Computed values

We ran HSE06 on r²SCAN geometries on a Ga atom (bonded to 4 O; 3.57 Å from the defect) at an O vacancy holding one H (charge +1; as H on metal; the missing O was bonded to 2 Ga and 1 Zn; nearest metals Ga at 1.7 Å, Ga at 1.9 Å, Zn at 2.3 Å, Ga at 3.6 Å and In at 3.8 Å) in InGaZnO₄ in a low-density amorphous state at 4.75 g/cm³ (remark: such values missed their lab check; a learned potential made the glass; the sign means little, as η is near 1) and found that its ⁷¹Ga quadrupolar coupling constant C_Q is 7.1 MHz.